Simulation summary

Formula; Space group; Case; Method; V/N [Å3/atom]
PuS2Br2; C2/m; -; r2SCAN+rVV10; 29.4
Ta2.25Zr0.75AlC2; P63/mmc; random alloy; r²SCAN; 13.8